Simulation summary

MgAuF$_5$ (magnesium gold fluoride) (No. 2), Mg-site Ag, site fraction 1/4 | DFT-PBEsol | total spin moment m$_s$ of the cell 1 μB | highest spin moment of any atom 0.533 μB
Mg$_2$CdZn$_2$S$_5$ (magnesium cadmium zinc sulfide) (No. 119), S-site Sb (next to 2 Cd and 2 Mg), site fraction 1/25 | DFT-r2SCAN | total spin moment m$_s$ of the cell 1 μB | highest spin moment of any atom 0.312 μB
Cs2RbGaF6 (Fm-3m), Se substituting for F, 1 in 18 | DFT-r2SCAN | total spin moment m$_s$ of the cell 1 μB | highest spin moment of any atom 0.614 μB
Sr3ZnPtO6 (R-3c), B substituting for Zn, 1 in 4 | DFT-PBEsol | total spin moment m$_s$ of the cell 1 μB | highest spin moment of any atom 0.229 μB
YH$_6$Cu$_3$O$_6$Cl$_3$ (No. 164), Cl-site F (14-fold site), site fraction 1/6 | DFT-PBEsol (remark: not the ground state) | total spin moment m$_s$ of the cell 6 μB | highest spin moment of any atom 0.641 μB
Na2H2Ni3P2O10 (P-1), As substituting for O (site 3 of 4), 1 in 20 | DFT (LDA) (remark: doubtful: the moment doesn't fit the electron count, so bands are partly filled on this k-mesh) | total spin moment m$_s$ of the cell 10.89 μB | highest spin moment of any atom 1.541 μB
LiZn$_2$GaO$_4$ (lithium zinc gallium oxide) (No. 121), neutral Zn vacancy, periodic cell with 32 atoms | DFT-PBEsol | total spin moment m$_s$ of the cell 1.931 μB | highest spin moment of any atom 0.356 μB
Rb$_2$ScAgF$_6$ (rubidium scandium silver fluoride) (No. 148), Sc-site Cd, site fraction 1/4 | DFT-PBEsol | total spin moment m$_s$ of the cell 0.996 μB | highest spin moment of any atom 0.207 μB
Sn$_2$HfSiO$_6$ (No. 146), neutral Hf vacancy, periodic cell with 40 atoms | rVV10 (remark: doubtful) | total spin moment m$_s$ of the cell 1.994 μB | highest spin moment of any atom 0.175 μB
MgZn$_3$S$_4$ (magnesium zinc sulfide) (No. 8), Zn-site Ga (site 1 of 3), site fraction 1/12 | DFT (LDA) (remark: doubtful) | total spin moment m$_s$ of the cell 0.005 μB | highest spin moment of any atom 0.001 μB
CaSnO3 (R-3), Ti substituting for Ca, 1 in 8 | MS-B86bl | total spin moment m$_s$ of the cell 1.926 μB | highest spin moment of any atom 1.527 μB
Ba$_2$ScBiO$_6$ (barium scandium bismuth oxide) (No. 225), Bi-site Sn, site fraction 1/4 | DFT-r2SCAN (remark: doubtful) | total spin moment m$_s$ of the cell 0.328 μB | highest spin moment of any atom 0.026 μB
LaBiAl$_2$O$_6$ (lanthanum bismuth aluminum oxide) (No. 155), Bi-site Pb, site fraction 1/4 | r2SCAN+rVV10 | total spin moment m$_s$ of the cell 1 μB | highest spin moment of any atom 0.170 μB
GdVO4 (I41/amd), Pt substituting for V, 1 in 6 | DFT-PBEsol | total spin moment m$_s$ of the cell 43 μB | highest spin moment of any atom 6.789 μB
Zn$_2$In$_2$S$_5$ (zinc indium sulfide) (No. 160), Zn-site Ag (site 1 of 2), site fraction 1/8 | r2SCAN+D3(BJ) (remark: doubtful: the moment doesn't fit the electron count, so bands are partly filled on this k-mesh) | total spin moment m$_s$ of the cell 0.555 μB | highest spin moment of any atom 0.173 μB
β-Ga2Se3 (Cc), Ni substituting for Ga (site 2 of 2), 1 in 12 | GAM | total spin moment m$_s$ of the cell 2.94 μB | highest spin moment of any atom 1.209 μB
Mg$_3$Cd$_2$HgS$_6$ (magnesium cadmium mercury sulfide) (No. 156), Hg-site Li, site fraction 1/4 | M06-SX (remark: doubtful) | total spin moment m$_s$ of the cell 0.000 μB | highest spin moment of any atom 0.000 μB
Rb$_2$NaMnF$_6$ (rubidium sodium manganese fluoride) (No. 139), Mn-site Co, site fraction 1/4 | DFT-PBEsol (remark: doubtful: the moment doesn't fit the electron count, so bands are partly filled on this k-mesh) | total spin moment m$_s$ of the cell 15.03 μB | highest spin moment of any atom 3.215 μB
InGaSSe (No. 160), In-site Co (next to 1 Ga and 3 S), 12.5% Co-doped | r2SCAN+D3(BJ) | total spin moment m$_s$ of the cell 2 μB | highest spin moment of any atom 2.057 μB
MgCdGe$_2$P$_4$ (No. 82), Cd-site Ag, site fraction 1/5 | MS-B86bl (remark: doubtful: the moment doesn't fit the electron count, so bands are partly filled on this k-mesh) | total spin moment m$_s$ of the cell 0.750 μB | highest spin moment of any atom 0.108 μB
Sc2GeO5 (C2/c), neutral Sc vacancy (site 3 of 3), 48-atom cell | OFR2 | total spin moment m$_s$ of the cell 3 μB | highest spin moment of any atom 0.692 μB
Ag$_2$Cr$_3$TaS$_8$ (silver chromium tantalum sulfide) (No. 166), neutral Ag vacancy, periodic cell with 28 atoms | HISS | total spin moment m$_s$ of the cell 17.08 μB | highest spin moment of any atom 3.001 μB
LiMnPO$_4$ (No. 63), neutral O vacancy (3-fold site), periodic cell with 28 atoms | vdW-DF2 (remark: not the ground state) | total spin moment m$_s$ of the cell 20 μB | highest spin moment of any atom 4.548 μB
Y$_6$IrO$_{12}$ (yttrium iridium oxide) (No. 148), neutral O self-interstitial, periodic cell with 38 atoms | DFT-PBEsol | total spin moment m$_s$ of the cell 6 μB | highest spin moment of any atom 1.281 μB
Na2MgH4Se2O10 (P-1), Cd substituting for Na, 1 in 4 | DFT-r2SCAN | total spin moment m$_s$ of the cell 1 μB | highest spin moment of any atom 0.409 μB
In$_2$Si$_2$O$_7$ (No. 227), Si-site Cd, site fraction 1/8 | DFT-PBEsol | total spin moment m$_s$ of the cell 2 μB | highest spin moment of any atom 0.201 μB
KBiS$_2$ (potassium bismuth sulfide) (No. 164), neutral Bi vacancy, periodic cell with 36 atoms | DD-RSH-CAM (remark: doubtful) | total spin moment m$_s$ of the cell 3 μB
W3MoS5Te3 (P3m1), Sc substituting for W (site 1 of 3), 1 in 9 | DFT (LDA) (remark: doubtful) | total spin moment m$_s$ of the cell 0.011 μB | highest spin moment of any atom 0.002 μB
Y$_3$Fe$_4$Ga$_4$ intermetallic (No. 121), neutral Ga vacancy, periodic cell with 33 atoms | DFT-HSE06 (remark: doubtful: the cells may differ in a second way, such as a distortion that only some of them made, so their differences needn't come from the stated change) | total spin moment m$_s$ of the cell 32.75 μB | highest spin moment of any atom 3.125 μB
beta-TeO$_3$, Te-site Al, site fraction 1/8 | DFT-PBEsol | total spin moment m$_s$ of the cell 3 μB | highest spin moment of any atom 0.369 μB
LiNbO$_3$ (lithium niobium oxide) (No. 6), O-site F (2-fold site), site fraction 1/18 | AM05 (remark: doubtful) | total spin moment m$_s$ of the cell 0.182 μB | highest spin moment of any atom 0.028 μB
In$_2$GaP$_3$ (indium gallium phosphide) (No. 31), neutral Ga-on-P antisite (next to 4 In), periodic cell with 24 atoms | TM (remark: doubtful) | total spin moment m$_s$ of the cell 0.136 μB | highest spin moment of any atom 0.019 μB